DFT results

compound  case  functional  remark  isotropic hyperfine parameter a(⁶⁹Ga) [MHz]  ⁶⁹Ga anisotropic hyperfine parameter b (A∥ = a + 2b) [MHz]
gallium nitride (GaN)  Co_Ga, charge 0, spin 2, about Cs symmetry, nucleus: Ga with 4 N at 1.94 to 1.95 Å, 3.18 Å from the atom with the most spin, mean of 2 alike, the higher in isotropic coupling's size of 2 such  DD-PBE0 on HSE06 geometries  the isotropic part lacks core polarization  6.81  1.47
monoclinic gallium oxide  F_O–N_O, charge +1, spin 1/2, on the O site with 3 Ga at a mean 1.91 Å and the O site with 3 Ga at a mean 1.87 Å, about C1 symmetry, nucleus: Ga with 3 O at 1.83 to 1.86 Å and 1 N at 1.90 Å, 1.9 Å from the atom with the most spin  DD-PBE0 on HSE06 geometries  the isotropic part lacks core polarization  -119  2.77
gallium arsenide (GaAs)  Ga_As, charge -1, spin 1/2, about C3v symmetry, nucleus: Ga with 3 As at 2.45 to 2.46 Å and 1 Ga at 2.55 Å, 2.55 Å from the atom with the most spin  r2SCAN on HSE06 geometries  the isotropic part lacks core polarization; in a test radical the isotropic part was over 25% off the all-electron value  453  66.2